{"compound": "rhombohedral SrCaAsBr", "space_group": "R3m, no. 160", "method": "mBEEF", "mean electron effective mass [electron masses]": 0.51}
{"compound": "HfSiC2", "space_group": "Pmc21", "method": "r²SCAN", "remark": "doubtful", "mean electron effective mass [electron masses]": 0.75}